At the r2SCAN+rVV10 level, Ba5La3Sb6 (P1) (remark: the magnetic order is undecided) shows a maximum local magnetic moment of 0.06 μ_B, a spontaneous magnetization of 0.01 T and a modulus of the electron spin polarization P(E$_{F}$) of 2 %. According to r²SCAN, Co4GeB (Pnma) (remark: the magnetic order is undecided) has a maximum local magnetic moment of 1.46 μ_B, a spontaneous magnetization of 0.00 T, a modulus of the electron spin polarization P(E$_{F}$) of 0.00 % and a FM stabilisation energy against the most favourable competing order of -2 meV per magnetic atom. According to r²SCAN, Pd$_{2}$NiCo$_{3}$ (Pm, no. 6) has a maximum local magnetic moment of 2.13 μ_B, a spontaneous magnetization of 1.15 T, a modulus of the electron spin polarization P(E$_{F}$) of 59 % and a FM stabilisation energy against the most favourable competing order of 104 meV per magnetic atom. At the r²SCAN level, Co$_{5}$Pa (F$\bar{4}$3m, no. 216) shows a maximum local magnetic moment of 1.86 μ_B, a spontaneous magnetization of 0.91 T and a modulus of the electron spin polarization P(E$_{F}$) of 84 %. At the r2SCAN+rVV10 level, VBa$_{3}$Se$_{5}$ (I4/mcm, no. 140) shows a maximum local magnetic moment of 0.96 μ_B, a spontaneous magnetization of 0.00 T and a FM stabilisation energy against the most favourable competing order of -2 meV per magnetic atom. At the r2SCAN+rVV10 level, NiTaBaSe$_{3}$ (Cmcm, no. 63) shows a maximum local magnetic moment of 0.53 μ_B, a spontaneous magnetization of 0.00 T, a modulus of the electron spin polarization P(E$_{F}$) of 0.00 % and a FM stabilisation energy against the most favourable competing order of -49 meV per magnetic atom. At the r²SCAN level, CdBi$_{12}$O$_{20}$ (I23, no. 197) shows a maximum local magnetic moment of 0.06 μ_B, a spontaneous magnetization of 0.02 T and a modulus of the electron spin polarization P(E$_{F}$) of 32 %. According to HSE, ZnCu$_{8}$Ca$_{7}$O$_{16}$ (P$\bar{4}$m2, no. 115) has a maximum local magnetic moment of 0.66 μ_B and a spontaneous magnetization of 0.00 T. According to r²SCAN, VTa$_{3}$P$_{4}$ (P6$_{3}$/mmc, no. 194) has a maximum local magnetic moment of 1.40 μ_B, a spontaneous magnetization of 0.00 T, a modulus of the electron spin polarization P(E$_{F}$) of 0.00 % and a FM stabilisation energy against the most favourable competing order of -160 meV per magnetic atom. According to r²SCAN, Ga$_{2}$Fe$_{3}$ (R$\bar{3}$m, no. 166) has a maximum local magnetic moment of 2.70 μ_B, a spontaneous magnetization of 1.38 T, a modulus of the electron spin polarization P(E$_{F}$) of 58 % and a FM stabilisation energy against the most favourable competing order of 70.2 meV per magnetic atom. At the r²SCAN level, AlZn$_{2}$Cu$_{3}$Pt$_{8}$Ni$_{2}$ (P4/mmm, no. 123) shows a maximum local magnetic moment of 1.03 μ_B, a spontaneous magnetization of 0.00 T, a modulus of the electron spin polarization P(E$_{F}$) of 0.00 % and a FM stabilisation energy against the most favourable competing order of -4 meV per magnetic atom. According to r2SCAN+rVV10, Bi$_{2}$Ti$_{2}$CsO (P4/mmm, no. 123) (remark: the magnetic order is undecided) has a maximum local magnetic moment of 0.29 μ_B, a spontaneous magnetization of 0.00 T, a modulus of the electron spin polarization P(E$_{F}$) of 0.00 % and a FM stabilisation energy against the most favourable competing order of -1 meV per magnetic atom. According to HSE, RhCu$_{2}$SiTe$_{4}$ (I$\bar{4}$2m, no. 121) (remark: the magnetic order is undecided) has a maximum local magnetic moment of 1.42 μ_B and a spontaneous magnetization of 0.00 T. According to r²SCAN, CoFe$_{4}$As$_{4}$ (I4/m, no. 87) has a maximum local magnetic moment of 2.75 μ_B, a spontaneous magnetization of 0.97 T, a modulus of the electron spin polarization P(E$_{F}$) of 8 % and a FM stabilisation energy against the most favourable competing order of 30 meV per magnetic atom. According to r2SCANh, Ir$_{2}$K$_{6}$O$_{9}$ (Pmmn, no. 59) has a maximum local magnetic moment of 0.67 μ_B, a spontaneous magnetization of 0.00 T and a FM stabilisation energy against the most favourable competing order of -3 meV per magnetic atom. At the r2SCAN+U level, GaFeCa$_{2}$O$_{6}$ (P2$_{1}$/c, no. 14) (remark: the magnetic order is undecided) shows a maximum local magnetic moment of 2.79 μ_B, a spontaneous magnetization of 0.00 T and a FM stabilisation energy against the most favourable competing order of -1 meV per magnetic atom. According to r2SCAN+U, Sc7W3O20 (P21212) (remark: the magnetic order is undecided) has a maximum local magnetic moment of 0.45 μ_B. According to r²SCAN, CoFeAs (F$\bar{4}$3m, no. 216) has a maximum local magnetic moment of 3.05 μ_B, a spontaneous magnetization of 1.13 T, a modulus of the electron spin polarization P(E$_{F}$) of 100 % and a FM stabilisation energy against the most favourable competing order of 125 meV per magnetic atom. According to r²SCAN, SnPd$_{6}$Gd (Fm$\bar{3}$m, no. 225) (remark: the magnetic order is undecided) has a maximum local magnetic moment of 7.01 μ_B, a spontaneous magnetization of 0.62 T, a modulus of the electron spin polarization P(E$_{F}$) of 2 % and a FM stabilisation energy against the most favourable competing order of 2 meV per magnetic atom. According to r²SCAN, Cd$_{10}$GdNaO$_{8}$S$_{4}$ (P1, no. 1) (remark: the magnetic order is undecided) has a maximum local magnetic moment of 6.82 μ_B, a spontaneous magnetization of 0.18 T and a FM stabilisation energy against the most favourable competing order of 0.0 meV per magnetic atom. At the HSE level, MoTaO$_{4}$ (P$\bar{1}$, no. 2) shows a maximum local magnetic moment of 1.26 μ_B and a spontaneous magnetization of 0.00 T. According to r2SCAN+U, Mo$_{7}$AlSi$_{15}$PO$_{48}$ (P1, no. 1) (remark: the magnetic order is undecided) has a maximum local magnetic moment of 1.06 μ_B, a spontaneous magnetization of 0.08 T and a FM stabilisation energy against the most favourable competing order of -12.4 meV per magnetic atom. At the r²SCAN level, Al$_{2}$IrFe (I4/mmm, no. 139) shows a maximum local magnetic moment of 2.13 μ_B, a spontaneous magnetization of 0.00 T, a modulus of the electron spin polarization P(E$_{F}$) of 0.00 % and a FM stabilisation energy against the most favourable competing order of -107 meV per magnetic atom. At the r²SCAN level, Au$_{4}$Rh$_{4}$Mn$_{5}$Si (Cmmm, no. 65) (remark: the magnetic order is undecided) shows a maximum local magnetic moment of 4.06 μ_B, a spontaneous magnetization of 0.00 T, a modulus of the electron spin polarization P(E$_{F}$) of 0.00 % and a FM stabilisation energy against the most favourable competing order of -62 meV per magnetic atom. At the r²SCAN level, Ti3W (Fm-3m) shows a maximum local magnetic moment of 0.98 μ_B, a spontaneous magnetization of 0.38 T, a modulus of the electron spin polarization P(E$_{F}$) of 16 % and a FM stabilisation energy against the most favourable competing order of 35 meV per magnetic atom. At the r2SCAN+U level, W$_{8}$MnCu$_{6}$PbO$_{32}$ (P1, no. 1) shows a maximum local magnetic moment of 4.19 μ_B, a spontaneous magnetization of 0.00 T and a FM stabilisation energy against the most favourable competing order of -5.3 meV per magnetic atom. At the r²SCAN level, MoAl$_{7}$Ag$_{8}$F$_{32}$ (P$\bar{1}$, no. 2) (remark: the magnetic order is undecided) shows a maximum local magnetic moment of 1.68 μ_B, a spontaneous magnetization of 0.06 T and a FM stabilisation energy against the most favourable competing order of 0.0 meV per magnetic atom. According to r²SCAN, nickel(II) metavanadate (NiV$_{2}$O$_{6}$) (C2/m, no. 12) (remark: the magnetic order is undecided) has a maximum local magnetic moment of 1.62 μ_B, a spontaneous magnetization of 0.21 T and a FM stabilisation energy against the most favourable competing order of 0.0 meV per magnetic atom. According to r2SCAN+U+rVV10, cobaltous chromate (CoCrO$_{4}$) (P622, no. 177) has a maximum local magnetic moment of 2.46 μ_B, a spontaneous magnetization of 0.00 T and a FM stabilisation energy against the most favourable competing order of -14 meV per magnetic atom. According to r2SCANh, Mn$_{11}$GaGe$_{11}$O$_{36}$B (P1, no. 1) (remark: the magnetic order is undecided) has a maximum local magnetic moment of 4.21 μ_B and a FM stabilisation energy against the most favourable competing order of -16 meV per magnetic atom. According to r²SCAN, Co$_{4}$GeP$_{3}$ (P2$_{1}$/m, no. 11) (remark: the magnetic order is undecided) has a maximum local magnetic moment of 0.21 μ_B, a spontaneous magnetization of 0.06 T, a modulus of the electron spin polarization P(E$_{F}$) of 35 % and a FM stabilisation energy against the most favourable competing order of 1 meV per magnetic atom. According to r2SCAN+rVV10, TiScSb (Pnma, no. 62) has a maximum local magnetic moment of 1.08 μ_B, a spontaneous magnetization of 0.00 T, a modulus of the electron spin polarization P(E$_{F}$) of 0.00 % and a FM stabilisation energy against the most favourable competing order of -12 meV per magnetic atom.